Simulation summary

A nanosheet of ordered WS0.5Se1.5 (+1.6% uniaxial strain in its plane, at right angles to a shortest lattice vector) was studied in DFT (PBEsol) (remark: doubtful), where its ionization energy equals 5.45 eV.
A sheet of InSe was studied in DFT (PBEsol), where its ionization energy equals 6.01 eV.
Within PW91, a sheet of SnPtS2Se2 (+0.8% biaxial strain in its plane) is found to have an ionization energy of 5.60 eV.
Within HSE06 hybrid DFT, a nanosheet of arsenic is found to have an ionization energy of 5.00 eV.
Within DFT (PBE), a nanosheet of molybdenum disulphide (+3% uniaxial strain along a shortest lattice vector) is found to have an ionization energy of 5.88 eV.
Within DFT (PBEsol), a nanosheet of BiSbS3 is found to have an ionization energy of 5.96 eV.
A nanosheet of GST124 (+2% biaxial strain in its plane) was studied in DFT (PBEsol) (remark: doubtful), where its ionization energy equals 4.70 eV.
Within PBEsol+SOC, a nanosheet of Zn2NBr is found to have an ionization energy of 4.34 eV.
Within DFT-LDA, a sheet of LiGaSSe (on the lattice of InGaSSe) (remark: doubtful) is found to have an ionization energy of 3.74 eV.
A nanosheet of germanium monoselenide (+0.75% biaxial strain in its plane) was studied in r2SCAN+rVV10, where its ionization energy equals 4.98 eV.
A sheet of Sb2SeTe2 (+2% uniaxial strain along a shortest lattice vector) was studied in HSE06@PBE, where its ionization energy equals 5.29 eV.
A sheet of HfSnS4 was studied in r2SCAN meta-GGA, where its ionization energy equals 6.94 eV.
A nanosheet of HfSn3Se6S2 was studied in r2SCAN meta-GGA, where its ionization energy equals 6.39 eV.
Within DFT (PBEsol), a nanosheet of ZnSnBr6 is found to have an ionization energy of 7.07 eV.
A nanosheet of MnBi2Te4 (+3% biaxial strain in its plane) was studied in SCAN, where its ionization energy equals 5.20 eV.
A nanosheet of germanium monosulfide was studied in HSE06 hybrid DFT, where its ionization energy equals 5.51 eV.
Within DFT (PBE), a nanosheet of GeBi2Te4 (-1% uniaxial strain along a shortest lattice vector) (remark: doubtful) is found to have an ionization energy of 4.61 eV.
Within DFT (PBEsol), a nanosheet of PbP is found to have an ionization energy of 5.29 eV.
A sheet of NaNbCl6 (-1.5% biaxial strain in its plane) was studied in DFT (PBE), where its ionization energy equals 7.68 eV.
Within DFT-LDA, a sheet of SnSSe (remark: doubtful) is found to have an ionization energy of 6.43 eV.
A sheet of ZrS2 was studied in HSE06@PBE, where its ionization energy equals 6.93 eV.
A nanosheet of ordered Sn0.5Ge0.5O2 (+1.6% uniaxial strain along a shortest lattice vector) was studied in rSCAN, where its ionization energy equals 8.84 eV.
Within TPSS, a nanosheet of ordered In0.5Ga0.5S (on the lattice of InGaSe2) (remark: doubtful) is found to have an ionization energy of 6.11 eV.
A nanosheet of ZrPb3S8 was studied in HSE06 hybrid DFT, where its ionization energy equals 7.21 eV.